Calculated properties

Formula, System, Theory, Remark, Result
In-Ga-O in the amorphous phase (In:Ga at. ratio 2:1), "In atom (bonded to 6 O; 3.87 Å from the defect) at an O vacancy holding two H (charge +2; as one H on metal and a hydroxyl; the missing O was bonded to 1 In and 2 Ga; nearest metals Ga at 2.0 Å, Ga at 2.1 Å, In at 2.4 Å, In at 3.0 Å and Ga at 3.7 Å)", LAK on r2SCAN geometries, "such values missed their lab check, which had only other elements; a learned potential made the glass", ¹¹⁵In C_Q 197 MHz
amorphous In-Ga-Zn oxide (In:Ga:Zn = 5:1:6), "In atom (bonded to 5 O and 1 H; to 5 O without the defect; 2.00 Å from the defect) at an O vacancy with one H 2.1 Å away (charge -1; as H on metal; the missing O was bonded to 2 In and 2 Zn; the metals nearest to the vacant site are In at 1.4 Å, Zn at 2.2 Å, Zn at 2.6 Å, Zn at 2.7 Å and In at 2.7 Å)", HSE06 on r2SCAN geometries, "such values missed their lab check, which had only other elements; a learned potential made the glass; the structure isn't a minimum in HSE06; it may ionize in a larger cell; metals trap two of the electrons, and in HSE06 such forms are almost never as stable as charge +1; the sign means little, as η is near 1", ¹¹⁵In C_Q -110 MHz
amorphous phase of In-Ga-Zn-O with 5:1:3 cation stoichiometry, "In atom (bonded to 5 O and 1 H; to 5 O without the defect; 2.34 Å from the defect) at an O vacancy with one H 2.4 Å away (charge -1; as H on metal; the missing O was bonded to 2 In, 1 Ga and 1 Zn; the metals nearest to the vacant site are In at 1.5 Å, In at 1.8 Å, Zn at 2.6 Å, Ga at 2.9 Å and Zn at 3.7 Å)", LAK on r2SCAN geometries, "such values missed their lab check, which had only other elements; a learned potential made the glass; it may ionize in a larger cell; metals trap two of the electrons, and in HSE06 such forms are almost never as stable as charge +1; the sign means little, as η is near 1", ¹¹⁵In C_Q 127 MHz
In-Ga-O in the amorphous phase (In:Ga at. ratio 1:1), "In atom (bonded to 5 O; to 6 O without the defect; 2.60 Å from the defect) at an O vacancy (charge +2; the missing O was bonded to 3 In and 1 Ga; nearest metals In at 2.1 Å, Ga at 2.2 Å, In at 2.3 Å, In at 2.6 Å and Ga at 3.4 Å)", DFT (r2SCAN), "such values missed their lab check, which had only other elements; a learned potential made the glass", ¹¹⁵In C_Q 180 MHz; quadrupolar asymmetry 0.76
non-crystalline In2O3, "In atom (bonded to 5 O and 1 H; to 5 O without the defect; 2.18 Å from the defect) at an O vacancy with one H 2.5 Å away (charge -1; as H on metal; the missing O was bonded to 3 In; the metals nearest to the vacant site are In at 1.7 Å, In at 2.0 Å, In at 2.5 Å, In at 3.3 Å and In at 4.0 Å)", LAK on r2SCAN geometries, "such values missed their lab check, which had only other elements; a learned potential made the glass; it may ionize in a larger cell; metals trap two of the electrons, and in HSE06 such forms are almost never as stable as charge +1", ¹¹⁵In C_Q -130 MHz
amorphous phase of In-Ga-Zn-O with 3:1:2 cation stoichiometry, "In atom (bonded to 5 O; to 6 O without the defect; 2.12 Å from the defect) at an O vacancy (charge 0; the missing O was bonded to 4 In; nearest metals In at 2.0 Å, In at 2.1 Å, In at 2.2 Å, In at 2.6 Å and Ga at 3.5 Å)", LAK on r2SCAN geometries, "such values missed their lab check, which had only other elements; a learned potential made the glass; includes a lasting rearrangement of the glass", ¹¹⁵In C_Q 213 MHz
amorphous In-Zn oxide (In:Zn = 5:1), "In atom (bonded to 6 O and 1 H; to 6 O without the defect; 2.06 Å from the defect) at an O vacancy holding one H (charge +1; as H on metal; the missing O was bonded to 3 In and 1 Zn; nearest metals In at 1.8 Å, In at 2.0 Å, Zn at 2.2 Å, In at 2.4 Å and In at 3.4 Å)", LAK on r2SCAN geometries, "such values missed their lab check, which had only other elements; a learned potential made the glass; includes a lasting rearrangement of the glass; the sign means little, as η is near 1", ¹¹⁵In C_Q -226 MHz
amorphous phase of In-Ga-Zn-O with 2:3:1 cation stoichiometry, "In atom (bonded to 5 O; 3.37 Å from the defect) at an O vacancy holding two H (charge 0; as two H on metals; the missing O was bonded to 2 In and 2 Ga; nearest metals Ga at 2.2 Å, In at 2.3 Å, In at 2.4 Å, Ga at 2.5 Å and In at 3.4 Å)", DFT (r2SCAN), "such values missed their lab check, which had only other elements; a learned potential made the glass", ¹¹⁵In C_Q 236 MHz; quadrupolar asymmetry 0.61
amorphous phase of In-Ga-Zn-O with 10:1:1 cation stoichiometry, "In atom (bonded to 5 O at 2.06 to 2.28 Å), melt-quench model no. 7, without defects", r2SCAN with semicore states, "such values missed their lab check, which had only other elements; a learned potential made the glass", ¹¹⁵In C_Q 249 MHz
amorphous In-Ga-Zn oxide (In:Ga:Zn = 1:1:4), "In atom (bonded to 6 O; 3.56 Å from the defect) at an O vacancy with one H 3.6 Å away (charge -1; as H on metal; the missing O was bonded to 2 In and 2 Zn; the metals nearest to the vacant site are In at 1.8 Å, In at 2.1 Å, Zn at 2.3 Å, Zn at 2.4 Å and In at 3.5 Å)", HSE06 on r2SCAN geometries, "such values missed their lab check, which had only other elements; a learned potential made the glass; it may ionize in a larger cell; metals trap two of the electrons, and in HSE06 such forms are almost never as stable as charge +1", ¹¹⁵In C_Q 201 MHz
amorphous In-Ga-Zn oxide (In:Ga:Zn = 3:2:1), "In atom (neighbours O at 2.10, 2.10, 2.15, 2.17 and 2.43 Å; H at 1.87 Å; nearest metal In at 3.12 Å; 1.87 Å from the defect) at an O vacancy holding one H (charge -1; as H on metal; the missing O was bonded to 3 In; nearest metals In at 1.9 Å, In at 2.0 Å, In at 2.4 Å, In at 3.0 Å and Ga at 3.5 Å)", DFT (r2SCAN), "such values missed their lab check, which had only other elements; a learned potential made the glass; metals trap two of the electrons, and in HSE06 such forms are almost never as stable as charge +1", ¹¹⁵In C_Q -149 MHz; quadrupolar asymmetry 0.75
In-Zn-O in the amorphous phase (In:Zn at. ratio 2:1), "In atom (bonded to 6 O; 2.61 Å from the defect) at interstitial H (charge +1; as a hydroxyl; nearest metals Zn at 2.4 Å, Zn at 2.5 Å, In at 2.6 Å, Zn at 2.6 Å and Zn at 3.0 Å)", LAK on r2SCAN geometries, "such values missed their lab check, which had only other elements; a learned potential made the glass; the sign means little, as η is near 1", ¹¹⁵In C_Q 126 MHz